Calculated properties

We ran PBE on 1T-RhTe2(10-10) (6.8 Å film) and found that its work function is 4.64 eV.
When a free-standing 2D crystal of MoReSe4 (Cm, No. 8) (2 layers) is calculated with rSCAN, the work function is 4.38 eV.